Calculated properties

When tricarbonyl(trimethylenemethane)ruthenium adsorbed on a full inhibitor layer of ethanol (bound by EtOH + OH* → C2H5O* + H2O; 5.4 per nm²) on a-Al2O3 slab with 7.2 surface OH per nm² (in-plane cell area 1.11 nm²) is calculated with transition-state theory on optB88-vdW//r2SCAN+rVV10 (remark: not checked against measurements; one patch of a glass that a learned potential made; the slab has a lower form; with estimated vibrations), the log10 of the rate constant of molecular desorption in s⁻¹ (150 °C) is 9.9, the log10 of the rate constant of molecular desorption in s⁻¹ (250 °C) is 11.4 and the log10 of the rate constant of molecular desorption in s⁻¹ (350 °C) is 12.4.
When Mo(CO)6 adsorbed on a full inhibitor layer of butylphosphonic acid (bound by BuPO3H2 → PC4H10O3* + ½ H2; 5.9 per nm²) on clean (110) facet of Mo (in-plane cell area 1.54 nm²) is calculated with transition-state theory on optB88-vdW//r2SCAN+rVV10 (remark: not checked against measurements; its electronic state is in doubt; with estimated vibrations), the log10 of the rate constant of molecular desorption in s⁻¹ (150 °C) is 12.2.
When bis(ethylbenzene)molybdenum adsorbed on a full inhibitor layer of acetic acid (bound by AcOH → C2H3O2* + ½ H2; 5.6 per nm²) on bare TiN(100) (1.78 nm² cell) is calculated with transition-state theory on optB88-vdW//r2SCAN+rVV10 (remark: not checked against measurements; with estimated vibrations), the log10 of the rate constant of molecular desorption in s⁻¹ (150 °C) is 11.0 and the log10 of the rate constant of molecular desorption in s⁻¹ (250 °C) is 12.4.
We ran transition-state theory on ωB97M-V//r2SCAN+rVV10 on (2,4-dimethylpentadienyl)(ethylcyclopentadienyl)ruthenium adsorbed on a full inhibitor layer of trimethoxy(propyl)silane (bound by Si(nPr)(OMe)3 + H* → SiC5H13O2* + CH4O; 2.8 per nm²) on a-SiO2 slab with 4.1 surface OH per nm² (in-plane cell area 1.45 nm²) (remark: not checked against measurements; one patch of a glass that a learned potential made; the slab has a lower form; with estimated vibrations) and found that its log10 of the rate constant of molecular desorption in s⁻¹ (150 °C) is 11.3 and its log10 of the rate constant of molecular desorption in s⁻¹ (250 °C) is 12.8.
We ran transition-state theory on r2SCAN+rVV10 on tetrakis(ethylmethylamido)hafnium adsorbed on a full inhibitor layer of butanal (bound by butanal → C4H7O* + ½ H2; 4.0 per nm²) on clean (110) facet of W (in-plane cell area 1.48 nm²) (remark: not checked against measurements; with estimated vibrations) and found that its log10 of the rate constant of molecular desorption in s⁻¹ (150 °C) is 12.9.
When HfCl4 adsorbed on a full inhibitor layer of (dimethylamino)trimethylsilane (bound by SiMe3(NMe2) → SiC5H14N* + ½ H2; 1.9 per nm²) on clean (0001) facet of Ru (in-plane cell area 1.57 nm²) is calculated with transition-state theory on r2SCAN+rVV10 (remark: not checked against measurements; it binds more strongly between the inhibitors; rates may be too high at low temperature; with estimated vibrations), the log10 of the rate constant of molecular desorption in s⁻¹ (150 °C) is 12.5.
When SiH3Cl adsorbed on H-terminated Si(110) (one H per top-layer Si atom) (in-plane cell area 1.25 nm²) is calculated with transition-state theory on optB88-vdW//r2SCAN+rVV10 (remark: not checked against measurements), the log10 of the rate constant of molecular desorption in s⁻¹ (150 °C) is 12.5 and the log10 of the rate constant of molecular desorption in s⁻¹ (250 °C) is 13.0.
When bis(ethylcyclopentadienyl)ruthenium adsorbed on a full inhibitor layer of pivalic acid (bound by tBuCOOH → C5H9O2* + ½ H2; 3.4 per nm²) on bare Cu(111) (1.48 nm² cell) is calculated with transition-state theory on optB88-vdW//r2SCAN+rVV10 (remark: not checked against measurements; with estimated vibrations), the log10 of the rate constant of molecular desorption in s⁻¹ (150 °C) is 10.9 and the log10 of the rate constant of molecular desorption in s⁻¹ (250 °C) is 12.4.